Computed values

## bare W(110), reaction [C4H10O3P]* + Mo(CO)6 → [C4H10O3P]Mo(CO)5* + CO at a full inhibitor layer of butylphosphonic acid (bound by BuPO3H2 → PC4H10O3* + ½ H2; 5.4 per nm²), less one molecule per cell,, 1.48 nm² cell
optB88-vdW//r²SCAN+rVV10 results
remark: not checked against measurements; a higher saddle may lie on the way; from a constrained structure, not a true saddle; the reference layer relaxed to a lower form
TS energy relative to separated reactants: 1.11 eV
activation energy Ea referenced to the adsorbed state: 1.82 eV

## amorphous SiO2 with 4.1 OH per nm², reaction O-H* + Ru(tmm)(CO)3 → O-Ru(CO)3(tmm·H)* (Ru(tmm)(CO)3 = tricarbonyl(trimethylenemethane)ruthenium) at a full inhibitor layer of CF3COOH (bound by CF3COOH + OH* → C2O2F3* + H2O; 3.4 per nm²), less one molecule per cell,, 1.45 nm² cell
r²SCAN+rVV10 results
remark: not checked against measurements; from a constrained structure, not a true saddle; one patch of a glass that a learned potential made; the slab has a lower form
TS energy relative to separated reactants: 0.64 eV
activation energy Ea referenced to the adsorbed state: 1.29 eV
TS energy on the inhibited surface relative to that on the uninhibited surface, each at its best site: 0.47 eV

## a-SiC:H with 42 at.% H (modeled as Si40C44H60), reaction Si-CH3 + HF → Si-F + CH4 of one molecule with one Si-CH3 bond, for cleavage of one typical Si–C bond of length 1.88 Å, Si center bound to 4 C, departing C bound to 3 H and 1 Si, angles at C of 106°, 108° and 120° to the bond
r²SCAN on r²SCAN+rVV10 geometries results
remark: barely checked against measurements; the glass is a bond-switching model; probably about 0.2 eV too low, to judge by coupled cluster on molecules
E(TS) − E(free molecule) − E(empty glass): 1.84 eV
energy barrier relative to the most stable pre-reaction complex at the bond: 2.05 eV

## bare Si-Co-Si-terminated CoSi2(111) surface, reaction MoO2Cl2 → MoOCl2* + O*, slab cell with a surface area of 1.10 nm²
r²SCAN+rVV10 results
remark: this method missed its lab check on barriers; a higher saddle may lie on the way; other bonds change too
TS energy relative to separated reactants: -2.46 eV

## bare Mo(110), reaction [C4H10O3P]* + Mo(PhEt)2 → [C4H10O3P]Mo(PhEt)* + PhEt (Mo(PhEt)2 = bis(ethylbenzene)molybdenum) at a full inhibitor layer of butylphosphonic acid (bound by BuPO3H2 → PC4H10O3* + ½ H2; 5.9 per nm²), less one molecule per cell,, 1.54 nm² cell
r²SCAN+rVV10 results
remark: not checked against measurements; from a constrained structure, not a true saddle; its electronic state is in doubt; the reference layer relaxed to a lower form
TS energy relative to separated reactants: 4.89 eV
activation energy Ea referenced to the adsorbed state: 5.46 eV

## borosilicate glass with four B to 15 Si (modelled as Si30B8O72), reaction B-O + NH3 → B-NH2 + H-O of one molecule with one B-O bond, at one 1.36 Å bond picked as typical, with the attacked B bonded to 3 O, and the leaving O to 1 B and 1 Si at an angle of 145° to the bond
r²SCAN on r²SCAN+rVV10 geometries results
remark: barely checked against measurements; the glass is a bond-switching model; probably about 0.2 eV too low, to judge by coupled cluster on molecules
E(TS) − E(free molecule) − E(empty glass): 1.01 eV

## non-crystalline TiO2 with 4.1 surface OH groups per square nanometer, reaction [C5H5N]H* + Ru(EtCp)2 → [C5H5N]Ru(EtCp)* + EtCpH (Ru(EtCp)2 = bis(ethylcyclopentadienyl)ruthenium) at a full inhibitor layer of pyridine (bound by pyridine + H* → C5H6N*; 1.4 per nm²), slab cell with a surface area of 1.46 nm²
r²SCAN+rVV10 results
remark: not checked against measurements; one patch of a glass that a learned potential made; the reference layer relaxed to a lower form
TS energy relative to separated reactants: 1.65 eV
activation energy Ea referenced to the adsorbed state: 2.63 eV
reaction energy before product desorption, relative to the separated reactants: -0.02 eV
reaction energy to the fully separated products, referenced to the separated reactants: 0.57 eV

## hydroxylated monoclinic ZrO2(-111) with 4.5 bridging OH nm⁻², reaction O-[C3H9Si]* + Zr(NMe2)4 → O-Zr(NMe2)3* + [C3H9Si]NMe2 (Zr(NMe2)4 = tetrakis(dimethylamido)zirconium) at a full inhibitor layer of (dimethylamino)trimethylsilane (bound by SiMe3(NMe2) + H* → SiC3H9* + C2H7N; 3.0 per nm²), slab cell with a surface area of 1.33 nm²
ωB97M-V//r²SCAN+rVV10 results
remark: not checked against measurements; a higher saddle may lie on the way; from a constrained structure, not a true saddle
TS energy relative to separated reactants: 2.66 eV
activation energy Ea referenced to the adsorbed state: 3.47 eV

## hydrogenated amorphous silicon carbonitride (SiCN:H) with 39% H (modelled as Si36N22C28H54), reaction Si-N + NH3 → Si-NH2 + H-N of one molecule with one Si-N bond, at one 1.77 Å bond picked as typical, with the attacked Si bonded to 1 N and 3 C, and the leaving N to 3 Si at angles of 113° and 119° to the bond
r²SCAN+rVV10 results
remark: barely checked against measurements; the glass is a bond-switching model; probably about 0.2 eV too low, to judge by coupled cluster on molecules
E(TS) − E(free molecule) − E(empty glass): 1.84 eV
energy barrier relative to the most stable pre-reaction complex at the bond: 2.27 eV

## borophosphosilicate glass with three B and two P to 14 Si (modelled as Si28B6P4O75), reaction Si-O + H2 → Si-H + H-O of one molecule with one Si-O bond, at one 1.62 Å bond picked for a low product, with the attacked Si bonded to 4 O, and the leaving O to 1 B and 1 Si at an angle of 121° to the bond
rev-vdW-DF2 on r²SCAN+rVV10 geometries results
remark: barely checked against measurements; the glass is a bond-switching model; other bonds change too; probably about 0.2 eV too low, to judge by coupled cluster on molecules; includes a lasting rearrangement of the glass
E(TS) − E(free molecule) − E(empty glass): 2.23 eV

## a-Si3N4 slab terminated by NH2 (4.3 nm⁻²) and NH (4.3 nm⁻²), reaction [C2H3O2]* + Mo(cht)(CO)3 → [C2H3O2]Mo(cht)(CO)2* + CO (Mo(cht)(CO)3 = tricarbonyl(cycloheptatriene)molybdenum) at a full inhibitor layer of acetic acid (bound by AcOH + NH2* → C2H3O2* + NH3; 4.3 per nm²), slab cell with a surface area of 1.16 nm²
rev-vdW-DF2//r²SCAN+rVV10 results
remark: not checked against measurements; an unconfirmed saddle; its edge-sharing tetrahedra may be unusually reactive; one patch of a glass that a learned potential made; the slab has a lower form
TS energy relative to separated reactants: 1.08 eV
activation energy Ea referenced to the adsorbed state: 1.84 eV

## amorphous Al2O3 with 7.2 OH per nm², reaction O-H* + MoO2Cl2 → O-MoO2Cl* + HCl at a full inhibitor layer of hexamethyldisilazane (bound by SiMe3(NHSiMe3) + H* → SiC3H9* + SiC3H11N; 2.7 per nm²), 1.11 nm² cell
rev-vdW-DF2//r²SCAN+rVV10 results
remark: not checked against measurements; from a constrained structure, not a true saddle; one patch of a glass that a learned potential made; the products lie above the transition state; the slab has a lower form
TS energy relative to separated reactants: 0.12 eV

## clean TiN(100) surface, reaction [C4H9S]* + Ru(C6H6)(chd) → [C4H9S]Ru(C6H6)* + chd (Ru(C6H6)(chd) = (benzene)(1,3-cyclohexadiene)ruthenium) at a full inhibitor layer of butanethiol (bound by BuSH → C4H9S* + ½ H2; 5.6 per nm²), less one molecule per cell,, slab cell with a surface area of 1.78 nm²
r²SCAN+rVV10 results
remark: not checked against measurements; a higher saddle may lie on the way; from a constrained structure, not a true saddle; the reference layer relaxed to a lower form
TS energy relative to separated reactants: 3.43 eV
activation energy Ea referenced to the adsorbed state: 4.05 eV

## clean (0001) surface of ruthenium, reaction [C4H10O3P]H* + RuCp2 → [C4H10O3P]Ru(C5H5)* + CpH (RuCp2 = bis(cyclopentadienyl)ruthenium) at a full inhibitor layer of butylphosphonic acid (bound by BuPO3H2 → PC4H10O3* + ½ H2; 5.7 per nm²), less one molecule per cell,, slab cell with a surface area of 1.57 nm²
optB88-vdW//r²SCAN+rVV10 results
remark: not checked against measurements; from a constrained structure, not a true saddle; the reference layer relaxed to a lower form
TS energy relative to separated reactants: 2.85 eV
activation energy Ea referenced to the adsorbed state: 3.50 eV

## native copper oxide modeled as Cu2O(100) with 5.6 bridging OH nm⁻², reaction O-H* + Ru(PhEt)(Et-chd) → O-Ru(PhEt)(Et-chd·H)* (Ru(PhEt)(Et-chd) = (1-ethyl-1,4-cyclohexadiene)(ethylbenzene)ruthenium), slab cell with a surface area of 1.43 nm²
optB88-vdW//r²SCAN+rVV10 results
remark: r2SCAN+rVV10 missed its lab check on barriers; a lower path may exist
TS energy relative to separated reactants: 0.35 eV

## non-crystalline Ta2O5 with 4.7 surface OH groups per square nanometer, reaction O-H* + HfCl4 → O-HfCl3* + HCl at a full inhibitor layer of ethanol (bound by EtOH + OH* → C2H5O* + H2O; 4.7 per nm²), less one molecule per cell,, slab cell with a surface area of 1.27 nm²
ωB97M-V//r²SCAN+rVV10 results
remark: not checked against measurements; one patch of a glass that a learned potential made; the slab has a lower form
TS energy relative to separated reactants: -1.18 eV
activation energy Ea referenced to the adsorbed state: 0.37 eV
TS energy on the inhibited surface relative to that on the uninhibited surface, each at its best site: 0.19 eV
reaction energy before product desorption, relative to the separated reactants: -1.69 eV
reaction energy to the fully separated products, referenced to the separated reactants: -1.70 eV

## clean (111) surface of copper, reaction Ru(EtCp)2 → C14H17Ru* + H* (by C-H scission; Ru(EtCp)2 = bis(ethylcyclopentadienyl)ruthenium) at a full inhibitor layer of hexanethiol (bound by HexSH → C6H13S* + ½ H2; 6.1 per nm²), slab cell with a surface area of 1.48 nm²
rev-vdW-DF2//r²SCAN+rVV10 results
remark: not checked against measurements; a surface atom is drawn up, over an unknown barrier; from a constrained structure, not a true saddle
TS energy relative to separated reactants: 5.69 eV
activation energy Ea referenced to the adsorbed state: 6.06 eV
TS energy on the inhibited surface relative to that on the uninhibited surface, each at its best site: 5.35 eV

## non-crystalline HfO2 with 6.7 surface OH groups per square nanometer, reaction O-H* + MoCl5 → O-MoCl4* + HCl at a full inhibitor layer of 3-hexyne (bound by hexyne + H* → C6H11*; 2.5 per nm²), less one molecule per cell,, slab cell with a surface area of 1.19 nm²
optB88-vdW//r²SCAN+rVV10 results
remark: not checked against measurements; from a constrained structure, not a true saddle; one patch of a glass that a learned potential made; the true top may be higher
TS energy relative to separated reactants: -1.50 eV
activation energy Ea referenced to the adsorbed state: 0.00 eV
TS energy on the inhibited surface relative to that on the uninhibited surface, each at its best site: 0.39 eV

## clean C54-TiSi2(001), reaction [C5H4N]* + MoO2Cl2 → Cl* + [C5H4N]MoO2Cl* at a full inhibitor layer of pyridine (bound by pyridine → C5H4N* + H*; 3.8 per nm²), slab cell with a surface area of 1.57 nm²
r²SCAN+rVV10 results
remark: not checked against measurements; from a constrained structure, not a true saddle; the slab has a lower form
TS energy relative to separated reactants: -0.17 eV

## SiOCN (amorphous, 11 at% H, model formula Si40O40N18C10H14), reaction Si-C + H2 → Si-H + H-C of one molecule with one Si-C bond, at one 1.99 Å bond picked for a low transition state, with the attacked Si bonded to 2 O, 1 N and 1 C, and the leaving C to 4 Si at angles of 101°, 109° and 119° to the bond
r²SCAN on r²SCAN+rVV10 geometries results
remark: barely checked against measurements; the glass is a bond-switching model; other bonds change too; probably about 0.2 eV too low, to judge by coupled cluster on molecules
E(TS) − E(free molecule) − E(empty glass): 2.00 eV
energy barrier relative to the most stable pre-reaction complex at the bond: 2.05 eV

## Si(100)-(2×1) with H-Si-Si-H surface dimers (one H per dimer atom), reaction [C4H9O3P]H* + HfCl4 → [C4H9O3P]HfCl3* + HCl at a full inhibitor layer of butylphosphonic acid (bound by BuPO3H2 + H* → PC4H10O3* + H2; 5.1 per nm²), slab cell with a surface area of 1.18 nm²
r²SCAN+rVV10 results
remark: not checked against measurements; from a constrained structure, not a true saddle; the products lie above the transition state
TS energy relative to separated reactants: 1.36 eV

## Y2Si2O7 in the amorphous state, reaction Si-O + H2O → Si-OH + H-O of one molecule with one Si-O bond, one scissile bond (1.57 Å, chosen for a low TS), attacked Si center bound to 4 O, leaving-group O to 1 Si and 1 Y at 139° to the scissile bond
r²SCAN on r²SCAN+rVV10 geometries results
remark: barely checked against measurements; a learned potential made the glass; other bonds change too; probably about 0.2 eV too low, to judge by coupled cluster on molecules; the search is unsure in glasses with a metal; the highest of 2 saddles; the attacked bond doesn't fully break; includes a lasting rearrangement of the glass; a higher saddle may lie on the way
E(TS) − E(free molecule) − E(empty glass): 0.17 eV